Calculated properties

Task: estimate the PBE+D3(BJ) result for Br2CsRb [P4/mmm] (remark: doubtful).
Answer: orientationally averaged effective hole mass (harmonic average) 1.541 m₀

Q: What does revPBE give for tetragonal PbTiO3 [P4mm]?
A: The calculated Eg is 2.03 eV.

Q: What does MACE-MPA-0 (machine-learned potential) give for double perovskite Ba2CaO6Os?
A: The E_form is -2.43 eV atom⁻¹.

Task: estimate the rev-vdW-DF2 result for SSeSn2 [Pmn21].
Answer: average volume per atom 26.0 Å3/atom

Q: What does PBEsol give for MoN2Zr [P3m1]?
A: The average volume per atom is 10.9 Å3/atom.

Q: What does LDA give for F6K2Si [Fm-3m] (+1% biaxial strain in the (111) plane)?
A: The static relative permittivity is 5.0.

Task: estimate the PBE result for LaO9Y5 [Cm] (+1.6% biaxial strain in the (001) plane).
Answer: energy relative to the unstrained structure 5.432 meV per atom and mean biaxial stress (tension positive) 3.798 GPa

Q: What does SevenNet-l3i5 (machine-learned potential) give for CdO2Sn [P4mm] (remark: doubtful: it includes the strain energy of another functional's geometry)?
A: The E_form is -0.99 eV atom⁻¹.

Task: estimate the PBE result for BaCaO6SbY [F-43m].
Answer: E_form -2.58 eV atom⁻¹

Task: estimate the PW91 result for PtPdNi2Si4 [Pm] (+1% biaxial strain in the (010) plane).
Answer: near-Fermi-level density of states (DOS, window half-width ≈ 0.2 eV) 0.350 states/eV per atom, energy relative to the unstrained structure 1.541 meV per atom and mean biaxial stress (tension positive) 1.718 GPa

Task: estimate the PBE result for O4SiZr [P312].
Answer: E_form -2.98 eV atom⁻¹
In experiments on O4SiZr (phase not stated), the formation enthalpy is -2036 kJ/mol (298 K).

Task: estimate the r2SCAN result for CHfSiTa [R3m] (at 10 GPa).
Answer: calculated Eg 0.00 eV

Task: estimate the revPBE result for InN3Sc2 [P-3m1] (at 4.5 GPa).
Answer: calculated Eg 1.07 eV

Q: What does r2SCAN give for Cu6GaPb [Pmm2] (-1% uniaxial strain along [100])?
A: The calculated Eg is 0.00 eV.

Task: estimate the PBEsol result for Co2Ag3Cu [P2/m].
Answer: near-Fermi-level density of states (DOS, window half-width ≈ 0.2 eV) 0.919 states/eV per atom, spin polarisation near the Fermi level -67.16 % and largest local spin magnetic moment μ_spin 1.720 μ_B

Task: estimate the PBEsol result for AlCoNbNi [P4mm].
Answer: near-Fermi-level density of states (DOS, window half-width ≈ 0.2 eV) 0.678 states/eV per atom, mean carrier speed at the Fermi energy 3.243 10⁵ m/s and largest local spin magnetic moment μ_spin 0.000 μ_B

Task: estimate the PBE+D3(BJ) result for MgO4Sn2Zn [I4mm].
Answer: conduction-band effective mass 0.53 m₀

Task: estimate the PBEsol result for LiNa2Ni3O6 [P-1] (-4.5% biaxial strain in the (010) plane).
Answer: lattice constant a 2.850 Å, lattice parameter b 6.247 Å, lattice parameter c 6.316 Å, ρ_calc 5.077 g/cc, mean nearest-neighbor separation 1.928 Å and minimum first-shell distance around Na 2.122 Å

Task: estimate the r2SCAN+SOC result for AuTh [Cmcm] (remark: doubtful: it includes the strain energy of another functional's geometry).
Answer: E_form -0.72 eV atom⁻¹

Q: What does r2SCAN give for MoO6W [P4212]?
A: The average volume per atom is 13.6 Å3/atom.

Task: estimate the SCAN result for Ge2SiN4 [Cc] (remark: doubtful: it includes the strain energy of another functional's geometry).
Answer: E_form -0.46 eV atom⁻¹

Q: What does PET-OMat-S (machine-learned potential) give for a sheet of BaSnSe2Te (remark: doubtful: it includes the strain energy of another functional's geometry)?
A: The E_form is -0.59 eV atom⁻¹.

Task: estimate the LDA result for S3SeVW [P3m1] (+3% uniaxial strain along [11-20]).
Answer: near-Fermi-level density of states (DOS, window half-width ≈ 0.2 eV) 0.449 states/eV per atom, spin polarisation near the Fermi level -14.53 % and largest local spin magnetic moment μ_spin 0.461 μ_B

Task: estimate the r2SCAN+D3(BJ) result for TaMoS3Se [P3m1] (-0.5% biaxial strain in the (0001) plane).
Answer: average volume per atom 19.1 Å3/atom